Calculated properties

Crystal & Symmetry & Case & Method & Remark & Result \\
\hline
tetragonal Sr2Zn3InAl4 & P-4m2, #115 & neutral missing Al atom (v_{Al}) (site 3 of 3), 30-atom cell & DFT (PBEsol) & - & N(E) within ~0.4 eV of E_F 0.386 states/eV per atom \\
monoclinic TaW3S2Se6 & Pm, #6 & Sb dopant on a Se site (Sb_{Se}) (site 5 of 6), 1 in 12 & PET-OMat-S (machine-learned potential) & doubtful: it includes the strain energy of another functional's geometry & substitution energy E_sub 1.55 eV \\
Cs2Ag2HfSe4 & C222 & neutral Hf vacancy, 36-atom cell & r2SCAN-L & - & total spin magnetic moment of the cell 2 μ_B; largest local magnetic moment (spin contribution) 0.224 μ_B \\
cubic LiTaCoAl & F-43m, #216 & - & PET-OMat-S+D3(BJ) (machine-learned potential) & - & volume per atom 12.7 A^3/atom \\
tetragonal Y2PdGa & P4/mmm, #123 & (110)-oriented surface, 4.9 Å film & r2SCAN+SOC & doubtful & N(E) within ~0.2 eV of E_F 1.120 states/eV per atom \\
orthorhombic Ag3In5 & Pmm2, #25 & neutral missing In atom (v_{In}) (site 4 of 5), 32-atom cell & DFT (PBEsol) & - & N(E) within ~0.4 eV of E_F 0.384 states/eV per atom \\
magnesia & - & Na dopant on a Mg site (Na_{Mg}), 1 in 16 & r2SCAN meta-GGA & - & lattice parameter a 4.217 Å; ⟨d_NN⟩ (dopant site, 6-fold coordination) 2.210 Å; relative change in mean atomic volume 1.597 % \\
rhombohedral HfV3C4 & R-3m, #166 & - & HSE12s & - & calculated VBM–CBM gap 0.00 eV \\
rhombohedral TaVCrC2 & R3m, #160 & (11-20)-oriented surface, 7.4 Å film & DFT (PBEsol) & - & ⟨d_NN⟩ 1.974 Å; geometric slab thickness excluding atomic radii 6.080 Å; shortest nearest-neighbor distance 1.843 Å \\
AlB2-type titanium diboride & - & Nb dopant on a Ti site (Nb_{Ti}), 6.25% Nb & BEEF-vdW & - & N(E) within ~0.4 eV of E_F 0.169 states/eV per atom \\
Ge4SSe2Te & Pm & sheet, 1 layer & r2SCAN+rVV10+SOC & - & ionization energy 4.74 eV \\
Pd4Ge & Cmmm & (100) surface, 6.0 Å film & DFT (PBEsol) & - & work function Φ 4.90 eV \\